a-InGaZnO4 (cooling rate 270 K/ps), O atom (bonded to 1 In, 1 Ga and 2 Zn; 2.75 Å from the defect) at interstitial H (charge -1; as a hydroxyl; nearest metals In at 2.4 Å, In at 2.6 Å, Zn at 2.6 Å, Zn at 2.8 Å and Ga at 2.9 Å) by r2SCAN (remark: not checked against measurements; a learned potential made the glass; it may ionize in a larger cell; metals trap two of the electrons, and in HSE06 such forms are almost never as stable as charge +1; includes a lasting rearrangement of the glass; without the cell's charged background, about 0.2 eV higher per unit of positive charge; with the core hole its sign may differ) -> initial-state oxygen 1s core-electron binding energy minus its mean value in the film without defects 0.20 eV, O 1s binding energy shift without final-state effects, relative to the same atom in the absence of the defect -0.07 eV
amorphous In-Ga mixed oxide with a molar In-to-Ga ratio of 1:5, O atom (bonded to 2 In and 1 Ga; 3.14 Å from the defect) at an O vacancy (charge 0; the missing O was bonded to 1 In and 2 Ga; nearest metals In at 1.8 Å, Ga at 1.8 Å, Ga at 3.0 Å, Ga at 3.1 Å and Ga at 3.5 Å) by r2SCAN (remark: not checked against measurements; a learned potential made the glass; with the core hole its sign may differ) -> initial-state oxygen 1s core-electron binding energy minus its mean value in the film without defects -0.30 eV, O 1s binding energy shift without final-state effects, relative to the same atom in the absence of the defect -0.03 eV
amorphous In-Ga-Zn-O (In:Ga:Zn = 3:2:1), O atom (bonded to 1 In and 2 Ga; 1.68 Å from the defect) at an O vacancy holding two H (charge +2; as one H on metal and a hydroxyl; the missing O was bonded to 3 In and 1 Ga; nearest metals In at 2.1 Å, In at 2.2 Å, Ga at 2.4 Å, In at 2.4 Å and Ga at 3.7 Å) by r2SCAN (remark: not checked against measurements; a learned potential made the glass; without the cell's charged background, about 0.2 eV higher per unit of positive charge; with the core hole its sign may differ) -> initial-state oxygen 1s core-electron binding energy minus its mean value in the film without defects 0.16 eV, O 1s binding energy shift without final-state effects, relative to the same atom in the absence of the defect 0.21 eV
amorphous In-Zn mixed oxide with a molar In-to-Zn ratio of 1:3, O atom (bonded to 4 Zn; to 1 In and 3 Zn without the defect; 3.93 Å from the defect) at an O vacancy holding one H (charge -1; as H on metal; the missing O was bonded to 2 In and 2 Zn; nearest metals Zn at 2.1 Å, In at 2.2 Å, In at 2.3 Å, Zn at 2.8 Å and Zn at 3.0 Å) by r2SCAN (remark: not checked against measurements; a learned potential made the glass; it may ionize in a larger cell; metals trap two of the electrons, and in HSE06 such forms are almost never as stable as charge +1; without the cell's charged background, about 0.2 eV higher per unit of positive charge; with the core hole its sign may differ) -> initial-state oxygen 1s core-electron binding energy minus its mean value in the film without defects -0.02 eV, O 1s binding energy shift without final-state effects, relative to the same atom in the absence of the defect -0.29 eV
amorphous In-Ga-Zn-O (In:Ga:Zn = 2:1:3), O atom (bonded to 2 In and 2 Ga; 3.66 Å from the defect) at interstitial H (charge -1; as a hydroxyl; nearest metals Zn at 2.4 Å, Ga at 2.5 Å, Ga at 2.5 Å, Ga at 2.6 Å and Zn at 3.3 Å) by r2SCAN (remark: not checked against measurements; a learned potential made the glass; metals trap two of the electrons, and in HSE06 such forms are almost never as stable as charge +1; includes a lasting rearrangement of the glass; without the cell's charged background, about 0.2 eV higher per unit of positive charge; with the core hole its sign may differ) -> initial-state oxygen 1s core-electron binding energy minus its mean value in the film without defects 0.71 eV, O 1s binding energy shift without final-state effects, relative to the same atom in the absence of the defect 0.05 eV
amorphous Ga-Zn oxide (Ga:Zn = 2:1), O atom (bonded to 1 Ga and 2 Zn; 3.33 Å from the defect) at interstitial H (charge +1; as a hydroxyl; nearest metals Ga at 2.3 Å, Ga at 2.5 Å, Ga at 2.5 Å, Ga at 2.7 Å and Zn at 2.8 Å) by r2SCAN (remark: not checked against measurements; a learned potential made the glass; includes a lasting rearrangement of the glass; without the cell's charged background, about 0.2 eV higher per unit of positive charge; with the core hole its sign may differ) -> initial-state oxygen 1s core-electron binding energy minus its mean value in the film without defects 0.11 eV, O 1s binding energy shift without final-state effects, relative to the same atom in the absence of the defect 0.23 eV
amorphous In-Zn mixed oxide with a molar In-to-Zn ratio of 5:1, O atom (bonded to 4 In; to 3 In without the defect; 2.37 Å from the defect) at interstitial H (charge -1; as H on metal; nearest metals In at 1.9 Å, In at 1.9 Å, In at 2.3 Å, In at 3.0 Å and Zn at 3.6 Å) by r2SCAN (remark: not checked against measurements; a learned potential made the glass; usually not the lowest form at this charge; without the cell's charged background, about 0.2 eV higher per unit of positive charge; with the core hole its sign may differ) -> initial-state oxygen 1s core-electron binding energy minus its mean value in the film without defects -0.53 eV, O 1s binding energy shift without final-state effects, relative to the same atom in the absence of the defect -0.15 eV
amorphous In-Ga-Zn oxide (In:Ga:Zn = 1:4:1), O atom (bonded to 3 Ga; to 3 Ga and 1 Zn without the defect; 2.11 Å from the defect) at interstitial H (charge -1; as a hydroxyl; nearest metals Zn at 2.3 Å, Ga at 2.3 Å, In at 2.5 Å, Ga at 2.8 Å and Ga at 3.0 Å) by r2SCAN (remark: not checked against measurements; a learned potential made the glass; metals trap two of the electrons, and in HSE06 such forms are almost never as stable as charge +1; without the cell's charged background, about 0.2 eV higher per unit of positive charge; with the core hole its sign may differ) -> initial-state oxygen 1s core-electron binding energy minus its mean value in the film without defects -0.65 eV, O 1s binding energy shift without final-state effects, relative to the same atom in the absence of the defect -0.52 eV
amorphous In-Ga-Zn-O (In:Ga:Zn = 10:1:1), O atom (bonded to 3 In; 3.18 Å from the defect) at an O vacancy with one H 3.6 Å away (charge -1; as H on metal; the missing O was bonded to 3 In and 1 Zn; the metals nearest to the vacant site are In at 1.7 Å, In at 2.0 Å, In at 2.3 Å, In at 3.5 Å and In at 3.9 Å) by r2SCAN (remark: not checked against measurements; a learned potential made the glass; it may ionize in a larger cell; metals trap two of the electrons, and in HSE06 such forms are almost never as stable as charge +1; without the cell's charged background, about 0.2 eV higher per unit of positive charge; with the core hole its sign may differ) -> initial-state oxygen 1s core-electron binding energy minus its mean value in the film without defects -0.81 eV, O 1s binding energy shift without final-state effects, relative to the same atom in the absence of the defect 0.00 eV
amorphous In-Ga-Zn-O (In:Ga:Zn = 3:1:2), O atom (bonded to 2 In and 2 Zn; to 1 In and 3 Zn without the defect; 2.88 Å from the defect) at an O vacancy (charge +2; the missing O was bonded to 2 In, 1 Ga and 1 Zn; nearest metals In at 1.9 Å, Ga at 2.0 Å, In at 2.6 Å, In at 2.9 Å and Zn at 3.2 Å) by r2SCAN (remark: not checked against measurements; a learned potential made the glass; includes a lasting rearrangement of the glass; without the cell's charged background, about 0.2 eV higher per unit of positive charge; with the core hole its sign may differ) -> initial-state oxygen 1s core-electron binding energy minus its mean value in the film without defects 0.17 eV, O 1s binding energy shift without final-state effects, relative to the same atom in the absence of the defect -0.23 eV
amorphous In-Ga-Zn-O (In:Ga:Zn = 2:3:1), O atom (bonded to 2 In and 1 Ga; 3.56 Å from the defect) at an O vacancy with one H 2.9 Å away (charge -1; as H on metal; the missing O was bonded to 1 In and 2 Ga; the metals nearest to the vacant site are Ga at 1.4 Å, Ga at 1.6 Å, In at 2.2 Å, Ga at 2.8 Å and Ga at 3.5 Å) by r2SCAN (remark: not checked against measurements; a learned potential made the glass; metals trap two of the electrons, and in HSE06 such forms are almost never as stable as charge +1; without the cell's charged background, about 0.2 eV higher per unit of positive charge; with the core hole its sign may differ) -> initial-state oxygen 1s core-electron binding energy minus its mean value in the film without defects 0.27 eV, O 1s binding energy shift without final-state effects, relative to the same atom in the absence of the defect 0.02 eV
amorphous In-Ga oxide (In:Ga = 2:1), O atom (bonded to 2 In and 2 Ga; 2.55 Å from the defect) at an O vacancy (charge 0; the missing O was bonded to 2 In and 2 Ga; nearest metals In at 1.7 Å, Ga at 1.7 Å, In at 2.1 Å, Ga at 2.9 Å and Ga at 3.6 Å) by r2SCAN (remark: not checked against measurements; a learned potential made the glass; includes a lasting rearrangement of the glass; with the core hole its sign may differ) -> initial-state oxygen 1s core-electron binding energy minus its mean value in the film without defects 0.62 eV, O 1s binding energy shift without final-state effects, relative to the same atom in the absence of the defect 0.23 eV
amorphous In-Zn mixed oxide with a molar In-to-Zn ratio of 1:2, O atom (bonded to 3 Zn; 3.15 Å from the defect) at interstitial H (charge -1; as H on metal; nearest metals Zn at 1.8 Å, In at 2.0 Å, In at 2.1 Å, Zn at 2.9 Å and Zn at 2.9 Å) by r2SCAN (remark: not checked against measurements; a learned potential made the glass; usually not the lowest form at this charge; includes a lasting rearrangement of the glass; without the cell's charged background, about 0.2 eV higher per unit of positive charge; with the core hole its sign may differ) -> initial-state oxygen 1s core-electron binding energy minus its mean value in the film without defects -0.29 eV, O 1s binding energy shift without final-state effects, relative to the same atom in the absence of the defect 0.10 eV
amorphous Ga-Zn mixed oxide with a molar Ga-to-Zn ratio of 1:2, O atom (bonded to 1 Ga and 3 Zn; 3.93 Å from the defect) at an O vacancy holding two H (charge +2; as one H on metal and a hydroxyl; the missing O was bonded to 1 Ga and 3 Zn; nearest metals Zn at 1.7 Å, Zn at 2.0 Å, Zn at 2.9 Å, Ga at 3.0 Å and Zn at 3.1 Å) by r2SCAN (remark: not checked against measurements; a learned potential made the glass; includes a lasting rearrangement of the glass; without the cell's charged background, about 0.2 eV higher per unit of positive charge; with the core hole its sign may differ) -> initial-state oxygen 1s core-electron binding energy minus its mean value in the film without defects 0.19 eV, O 1s binding energy shift without final-state effects, relative to the same atom in the absence of the defect -0.09 eV
amorphous In-Ga mixed oxide with a molar In-to-Ga ratio of 1:1, O atom (neighbours In at 2.06 Å (which has 5 O), In at 2.10 Å (5 O), In at 2.17 Å (5 O); 2.94 Å from the defect) at interstitial H (charge -1; as H on metal; nearest metals In at 1.8 Å, In at 2.0 Å, Ga at 3.1 Å, Ga at 3.5 Å and Ga at 3.7 Å) by r2SCAN (remark: not checked against measurements; a learned potential made the glass; usually not the lowest form at this charge; without the cell's charged background, about 0.2 eV higher per unit of positive charge; with the core hole its sign may differ) -> initial-state oxygen 1s core-electron binding energy minus its mean value in the film without defects 0.03 eV, O 1s binding energy shift without final-state effects, relative to the same atom in the absence of the defect -0.72 eV
amorphous In-Ga oxide (In:Ga = 1:2), O atom (bonded to 1 In and 2 Ga; 2.59 Å from the defect) at interstitial H (charge -1; as H on metal; nearest metals Ga at 1.7 Å, In at 1.9 Å, In at 2.4 Å, Ga at 2.9 Å and Ga at 3.4 Å) by r2SCAN (remark: not checked against measurements; a learned potential made the glass; usually not the lowest form at this charge; without the cell's charged background, about 0.2 eV higher per unit of positive charge; with the core hole its sign may differ) -> initial-state oxygen 1s core-electron binding energy minus its mean value in the film without defects -0.26 eV, O 1s binding energy shift without final-state effects, relative to the same atom in the absence of the defect -0.09 eV